Computed values

Within r2SCAN+rVV10, a free-standing (101) film of 8 cation layers cut from polar orthorhombic (Pca21) HfO2 (polar axis c, with 5 H2O taken up on each face per 36 Å² cell) (remark: not checked against measurements; the lowest empty level may be a vacuum state; some molecules are loosely bound and turn easily; sensitive to the arrangement of H; the k-mesh can miss a band edge) is found to have an electron affinity (polarization's positive face) of 0.59 eV, an electron affinity (polarization's negative face) of 4.65 eV and a calculated band gap (counting any surface states) of 3.01 eV.
A C atom (bonded to H and 2 C, and to Ru of the surface; one of 4 alike) of intact adsorbed HfCp2Cl2 on bare Ru(0001) (coverage 0.99 per nm²) was studied in PBEsol ΔSCF on r2SCAN+rVV10 geometries (remark: not checked against measurements; partly dissociated, with a bond stretched by over 18%), where its core-level C 1s binding-energy shift (relative to C bonded to H, 2 C and Hf in gaseous HfCp2Cl2, after adding the adsorbate-free surface's work function) equals -1.16 eV.
A surface N atom (bonded to H and 2 Si; 0.3 Å below the adsorbate-free surface's top heavy atom) beside reacted dicobalt hexacarbonyl tert-butylacetylene (split into C12H9Co2O6 (on N and Si) and H (on N)) on bare β-Si3N4 (0001) surface (adsorbed at an areal density of 0.67/nm²) was studied in HSE06 ΔSCF on r2SCAN+rVV10 geometries (remark: its lab check passed, but had no case like this; the surface is metastable, as it has a lower form; other products may be lower), where its core-level N 1s binding energy (from the vacuum level of the adsorbate-free surface, calibrated to one measured line) equals 404.31 eV and its core-level N 1s binding-energy shift (relative to the substrate's own line) equals 1.65 eV.
Within GGA-PBEsol, the band of the antisymmetric Hf-Cl stretch of Cl bonded to Hf (one mode per cell) at the reacting site before the step O-HfCl3* + H2Se → O-HfCl2(SeH)* + HCl (earlier: HfCl4 binds at O-H and loses Cl as HCl) on α-cristobalite SiO2(101) with 4.9 single silanols per nm² (1.6 nm² cell) (remark: such values missed their lab check in r2SCAN+rVV10; less sure, as it couples to atoms that were held) is found to have a harmonic wavenumber of 348 cm-1.
Within transition-state theory on RPBE//r2SCAN+rVV10, the etch step (*Ge)(*Si)GeCl2 + Cl(g) → (*Ge)GeCl3 + *Si• (Cl• breaking the Ge-Si back bond, from the Ge side; once the site has reacted with 1 Cl2) on Si0.5Ge0.5(100)-(2×1), with one Cl on each dimer atom (at a site where one Ge atom starts bonded to Cl at 2.18, Cl at 2.27, Si at 2.44, Ge at 2.53 Å, 1.22 nm² cell) (remark: r2SCAN+rVV10 missed its lab check on barriers; includes the strain of a crowded layer; one random arrangement of the alloy; semilocal DFT tends to lower or remove radicals' barriers; the path was followed in a higher electronic state; the saddle may be that of another motion; without the halogen atom's spin-orbit coupling) is found to have a log10 of the rate of crossing the barrier in s⁻¹ (from the gas at 1 Torr, per free site, 25 °C) of -2.6, a log10 of the rate of crossing the barrier in s⁻¹ (from the gas at 1 Torr, per free site, 250 °C) of 0.3 and a log10 of the rate of crossing the barrier in s⁻¹ (from the gas at 1 Torr, per free site, 600 °C) of 2.0.
Hg on the Ti site in rutile TiO2 (charge -1, spin 1/2, about Ci symmetry, nucleus: Hg with 6 O at 2.11 to 2.31 Å, part of the defect and with the most spin) was studied in PBEsol on HSE06 geometries (remark: this charge is never the stable one; the isotropic part lacks core polarization), where its isotropic ¹⁹⁹Hg hyperfine coupling a equals -454 MHz and its axial ¹⁹⁹Hg hyperfine coupling b (A∥ = a + 2b) equals -102 MHz.
Within ωB97M-V/C-PCM//B3LYP-D4, In–O bond rupture by aqueous HCl attack on indium silicate modeled as the [In(OH)3–OSi(OH)3]⁻ cluster (explicit solvation by 3 extra waters, 1 molar etchant in preassociated form, bond from metal to entering group formed first) (remark: this method missed its lab check; the change with temperature is unreliable; the metal has fewer neighbors than in many solids, so may react far more easily than its film; the metal may hold too few waters; ωB97M-V's barriers on metals are below measured ones; forms with a further bridge, which can be much lower, were left out) is found to have a log10 of the Eyring rate per bond in s⁻¹ (80 °C, 1 mol/L of preassociated etchant) of 9.0.
Within LAK on r2SCAN geometries, Zn2SnO4 (P4122) with Cl on 6.25% of the O sites (3.1×10²¹ cm⁻³) (periodic array of neutral dopants, site beside 3 Zn and 1 Sn, at the undoped r2SCAN lattice, no spin-orbit coupling) (remark: the same calculation in HSE06 missed its lab check) is found to have a rise of the absorption edge (undoped host with as many electrons in rigid bands) of 1.902 eV, an optical effective mass (undoped host with as many electrons in rigid bands) of 0.575 m_e and a unscreened plasma energy (undoped host with as many electrons in rigid bands) of 2.72 eV.
Cl at the Σ5 symmetric tilt grain boundary with [001] tilt axis and (310) GB plane in bcc W (areal solute density 1/0.79 nm⁻²) was studied in r2SCAN meta-GGA (remark: only its sign was checked against measurements), where its Rice-Wang change in the work of separation per solute atom (negative if embrittling) (solute at its most stable site on either fracture surface) equals -5.57 eV and its change in the work of separation per area (solute at its most stable site on either fracture surface) equals -1.12 J/m².
Within PBEsol on r2SCAN+rVV10 geometries, a substrate-free film of 7 cation layers cut parallel to (0001) from a wurtzite-type AlN crystal (P63mc) (2×2 lateral cell, 3 adsorbed OH⁻ on the positive polar face and 3 H⁺ on the negative one, 1 Y on Al sites per 33 Å² in the first cation layer of the negative face) (remark: not checked against measurements; includes a lasting rearrangement of the host) is found to have a solution energy (taking up rock-salt YN and giving off wurtzite AlN) of 2.465 eV per Y.
Within binary-encounter-Bethe (BEB) theory on G0W0 levels//ωB97X-D3(BJ), gaseous Zn(NHMe) (name: (methylamido)zinc) (remark: not checked against measurements) is found to have an electron energy at the peak of the ionization cross section of 78 eV.
Within ωB97M-V/C-PCM//B3LYP-D4, the aqueous cleavage of the Si-O bond of SiH(SiH3)2-OH (a cluster model of silicon) by F⁻ (3 further explicit waters, etchant at 1 mol/L, associative path) (remark: this method missed its lab check; rough, as its top isn't a saddle) is found to have a log10 of the Eyring rate per bond in s⁻¹ (25 °C, 1 mol/L of etchant) of -2.5.